Simulation summary

La3Au3Sb4 [I-43d] was studied in r2SCAN+rVV10, where its field gradient Vzz (Au) equals -2.65 ×10²¹ V/m² and its field gradient's asymmetry (Au) equals 0.00.
The 197Au Mössbauer parameters of Sr5Au2Sn [I4/mcm] was studied in DFT-r2SCAN, where its quadrupole splitting (Au) equals -1.24 mm/s, its field gradient Vzz (Au) equals -11.1 ×10²¹ V/m² and its field gradient's asymmetry (Au) equals 0.60.
CsHgCdF6 [C2/m] was studied in r2SCAN shifted to the HSE06 gap, where its refractive index at 589 nm equals 1.88.
Within DFT-r2SCAN, Sc2(HPO3)3 [P63/m] (evaluated at temperature T = 300 K) is found to have a lattice thermal conductivity of 2.4 W/(m K), an isotopically pure lattice thermal conductivity of 2.4 W/(m K), a lattice thermal conductivity in 100 nm grains of 1.9 W/(m K), a lattice thermal diffusivity of 1.4 mm²/s and a heat capacity weighted anharmonic linewidth percent of frequency of 2.7.
Within r2SCAN with spin–orbit coupling, Y3Fe2Ni7 [R-3m] is found to have an orbital moments (spins along a, Fe) of 0.054 μB.
Within r2SCAN with HSE06 band edges, W on Ta's site in Ba2YTaO6 [I4/m] (remark: further charges may be stable) is found to have a transition level above valence band (+1/0) of 4.04 eV, a transition level below conduction band (+1/0) of 1.02 eV, a transition level above valence band (0/-1) of 4.44 eV, a transition level below conduction band (0/-1) of 0.62 eV, a transition level above valence band (-1/-2) of 4.85 eV and a transition level below conduction band (-1/-2) of 0.21 eV.
Within r2SCAN with spin–orbit coupling, VNi3Pt3 [P63/m] is found to have an orbital moments (spins along c, V) of 0.000 μB, an orbital moments (spins along c, Ni) of 0.026 μB, an orbital moments (spins along c, Pt) of 0.030 μB, an orbital moments (spins along a, V) of -0.025 μB, an orbital moments (spins along a, Ni) of 0.036 μB and an orbital moments (spins along a, Pt) of 0.035 μB.
BaGdAuS3 [Cmcm] was studied in DFT-r2SCAN, where its field gradient Vzz (Au) equals -13.5 ×10²¹ V/m², its field gradient's asymmetry (Au) equals 0.74, its quadrupole coupling size (Au) equals 178 MHz and its highest NQR line (Au) equals 96.8 MHz.
Within DFT-r2SCAN, the 197Au Mössbauer parameters of La5IrAu2 [Pbam] is found to have a quadrupole splitting (Au) of -3.01 mm/s, a field gradient Vzz (Au) of -27.8 ×10²¹ V/m² and a field gradient's asymmetry (Au) of 0.38.
Within DFT-r2SCAN, Ba2AgAu6Bi [C2/m] is found to have a field gradient's asymmetry (Ba) of 0.19.
Within DFT-r2SCAN, LaNiIO6 [P312] is found to have a rms displacement along one axis at 298 K (La) of 0.079 Å, a rms displacement along one axis at 298 K (Ni) of 0.075 Å, a rms displacement along one axis at 298 K (I) of 0.063 Å and a rms displacement along one axis at 298 K (O) of 0.092 Å.
Within DFT-r2SCAN, FeAl2Si2 [C2/m] is found to have a resistivity times mean free path along worst axis of 27.8 ×10⁻¹⁶ Ω m².